First-principles data

a shorted capacitor of polar (Pca21) ZrO2 (001) between Ti-ended TiN(111) electrodes, 8 cation planes thick, rock-salt TiN strained to fit the film, abrupt single-domain model, polarization counted from cubic fluorite, with 1/2 N added for each outermost cation at its top interface by PBEsol on r²SCAN+rVV10 geometries (remark: not checked against measurements; a band edge is near the Fermi level in r2SCAN+rVV10, so carriers may spill into the film; electrons in the film probably pin an interface's barrier; such voltages were far off in lab checks, mostly with the wrong sign) -> built-in potential Vbi (n-type Schottky barrier at the top electrode minus that at the bottom, at D = 0) 0.11 V